First-principles data

At the ωB97X-D3(BJ) level, the transition state of the gas-phase silylation CoCp2 + SiH4 → Co(SiH3)Cp + CpH (quartet path) shows a magnitude of the imaginary vibrational frequency of 1328 1/cm, a Co–H bond length (additional bond between the reactants) of 1.87 Å, a Mayer bond order (MBO) of the additional Co–H bond linking the reactants of 0.20, an overall charge on the first reactant's atoms by Hirshfeld (stockholder) partitioning of 0.09 e and a summed atomic spin populations Σρ_spin of the reactant 1 fragment of 2.92.

According to ωB97X-D3(BJ), the transition state of the gas-phase reaction MoO2Br2 + Si(OCH3)(OSiH3)3 → MoO(OSi(OSiH3)3)(CH3O)Br2 (singlet path; second reactant: a molecular model of a methoxy group; surface modeled: silica) has a magnitude of the imaginary vibrational frequency of 68 1/cm and an overall charge on the first reactant's atoms by Hirshfeld (stockholder) partitioning of 0.09 e.

According to ωB97X-D3(BJ), the gas-phase transition state leading from HCl + Si(OCH<sub>3</sub>)(OSiH<sub>3</sub>)<sub>3</sub> to Si(OH)(OSiH<sub>3</sub>)<sub>3</sub> + CH<sub>3</sub>Cl (singlet path; second reactant: a molecular model of a methoxy group; surface modeled: silica) has a magnitude of the imaginary vibrational frequency of 587 1/cm and an overall charge on the first reactant's atoms by Hirshfeld (stockholder) partitioning of -0.21 e.

At the ωB97X-D3(BJ) level, the transition state for the gas-phase abstraction reaction MoBr<sub>4</sub> + SiH<sub>3</sub> → MoBr<sub>3</sub> + SiH<sub>3</sub>Br (quartet path) shows a magnitude of the imaginary vibrational frequency of 114 1/cm, a Mo–Si bond length (additional bond between the reactants) of 2.80 Å, a Mayer bond order (MBO) of the additional Mo–Si bond linking the reactants of 0.39, an overall charge on the first reactant's atoms by Hirshfeld (stockholder) partitioning of -0.05 e and a summed atomic spin populations Σρ_spin of the reactant 1 fragment of 2.80.

According to ωB97X-D3(BJ), the activated complex in the gas-phase protolytic reaction between MoO<sub>2</sub>I<sub>2</sub> and HCl that yields MoO<sub>2</sub>ClI and HI (reaction path with 2S+1 = 1) has a magnitude of the imaginary vibrational frequency of 613 1/cm and an overall charge on the first reactant's atoms by Hirshfeld (stockholder) partitioning of 0.08 e.

According to ωB97X-D3(BJ), the transition state of the gas-phase reaction HF + Si(OSiH3)3 → H + SiF(OSiH3)3 (doublet path; second reactant: a molecular model of an E′ centre, which is a threefold Si with an unpaired electron; surface modeled: silica) has a magnitude of the imaginary vibrational frequency of 393 1/cm, a H–Si bond length (additional bond between the reactants) of 1.66 Å, a Mayer bond order (MBO) of the additional H–Si bond linking the reactants of 0.56, an overall charge on the first reactant's atoms by Hirshfeld (stockholder) partitioning of -0.08 e and a summed atomic spin populations Σρ_spin of the reactant 1 fragment of 0.63.

At the ωB97X-D3(BJ) level, the transition state of the gas-phase oxidative addition WCp2 + H2 → WH2Cp2 (reaction path with 2S+1 = 1) (remark: spin-contaminated) shows a magnitude of the imaginary vibrational frequency of 412 1/cm, an overall charge on the first reactant's atoms by Hirshfeld (stockholder) partitioning of -0.02 e and a magnitude of the net spin population on the first reactant's atoms of 0.01.

According to ωB97X-D3(BJ), the transition state of the gas-phase ligand exchange SiCl4 + SiH3N(CH3)2 → SiCl3N(CH3)2 + SiH3Cl (singlet path) has a magnitude of the imaginary vibrational frequency of 219 1/cm and an overall charge on the first reactant's atoms by Hirshfeld (stockholder) partitioning of -0.14 e.

According to ωB97X-D3(BJ), the transition state of the gas-phase ligand exchange Nb((CH3)3CN)(N(CH3)2)3 + AlH3 → NbH((CH3)3CN)(N(CH3)2)2 + AlH2(N(CH3)2) (reaction step 2 of 2 on the singlet potential energy surface) has a magnitude of the imaginary vibrational frequency of 243 1/cm, a Nb–Al bond length (additional bond between the reactants) of 2.73 Å, a Mayer bond order (MBO) of the additional Nb–Al bond linking the reactants of 0.27, a N–Al bond length (additional bond between the reactants) of 2.44 Å, a Mayer bond order (MBO) of the additional N–Al bond linking the reactants of 0.29 and an overall charge on the first reactant's atoms by Hirshfeld (stockholder) partitioning of 0.17 e.

At the ωB97X-D3(BJ) level, the transition state of the gas-phase reaction Si(CH3)2(N(CH3)2)2 + Si(OCH3)(OSiH3)3 → Si(CH3)2(N(CH3)2)(OSi(OSiH3)3) + N(CH3)3 (singlet path; second reactant: a molecular model of a methoxy group; surface modeled: silica) shows a magnitude of the imaginary vibrational frequency of 673 1/cm and an overall charge on the first reactant's atoms by Hirshfeld (stockholder) partitioning of 0.18 e.

According to ωB97X-D3(BJ), the transition state of the gas-phase reaction Al(CH3)3 + HOSiH2OSiH2OH → Al(OSiH2OSiH2OH)(CH3)2 + CH4 (singlet path; second reactant: a molecular model of a pair of neighbouring silanols; surface modeled: silica) has a magnitude of the imaginary vibrational frequency of 809 1/cm and an overall charge on the first reactant's atoms by Hirshfeld (stockholder) partitioning of -0.11 e.

According to ωB97X-D3(BJ), the transition state for the gas-phase silylation reaction TiBr<sub>4</sub> + Si<sub>2</sub>H<sub>6</sub> → Ti(SiH<sub>3</sub>)Br<sub>3</sub> + SiH<sub>3</sub>Br (reaction path with 2S+1 = 1) has a magnitude of the imaginary vibrational frequency of 210 1/cm, a Ti–H bond length (additional bond between the reactants) of 2.15 Å, a Mayer bond order (MBO) of the additional Ti–H bond linking the reactants of 0.20, a Ti–Si bond length (additional bond between the reactants) of 2.90 Å, a Mayer bond order (MBO) of the additional Ti–Si bond linking the reactants of 0.26 and an overall charge on the first reactant's atoms by Hirshfeld (stockholder) partitioning of -0.09 e.

At the ωB97X-D3(BJ) level, the transition state of the gas-phase ligand exchange Cu(iPr-amd) + Al(CH3)3 → Cu(CH3) + Al(iPr-amd)(CH3)2 (singlet path, step 2 of 2; iPr-amd: N,N'-diisopropylacetamidinate) shows a magnitude of the imaginary vibrational frequency of 112 1/cm, a Cu–Al bond length (additional bond between the reactants) of 2.29 Å, a Mayer bond order (MBO) of the additional Cu–Al bond linking the reactants of 0.30, a Cu–C bond length (additional bond between the reactants) of 2.16 Å, a Mayer bond order (MBO) of the additional Cu–C bond linking the reactants of 0.39 and an overall charge on the first reactant's atoms by Hirshfeld (stockholder) partitioning of 0.29 e.

At the ωB97X-D3(BJ) level, the transition state of the gas-phase ligand exchange Cu(dmap)2 + BH3 → CuH(dmap) + BH2OCH(CH2N(CH3)2)(CH3) (doublet path, step 2 of 2; dmap: 1-dimethylamino-2-propoxide) shows a magnitude of the imaginary vibrational frequency of 438 1/cm, a Cu–B bond length (additional bond between the reactants) of 2.47 Å, a Mayer bond order (MBO) of the additional Cu–B bond linking the reactants of 0.19, an overall charge on the first reactant's atoms by Hirshfeld (stockholder) partitioning of 0.30 e and a summed atomic spin populations Σρ_spin of the reactant 1 fragment of 0.87.

According to ωB97X-D3(BJ), the transition state of the gas-phase abstraction Rh(EtCp)(chd) + H → Rh(cyclo[C(CHCH3)CHCHCHCH])(chd) + H2 (doublet path; chd: 1,3-cyclohexadiene) has a magnitude of the imaginary vibrational frequency of 1361 1/cm, an overall charge on the first reactant's atoms by Hirshfeld (stockholder) partitioning of 0.04 e and a summed atomic spin populations Σρ_spin of the reactant 1 fragment of 0.51.

At the ωB97X-D3(BJ) level, the TS for gas-phase activation of CH4 by RhCl(PF3) via oxidative addition to form RhH(CH3)Cl(PF3) (reaction path with spin multiplicity 3) shows a magnitude of the imaginary vibrational frequency of 371 1/cm, an overall charge on the first reactant's atoms by Hirshfeld (stockholder) partitioning of 0.05 e and a summed atomic spin populations Σρ_spin of the reactant 1 fragment of 1.75.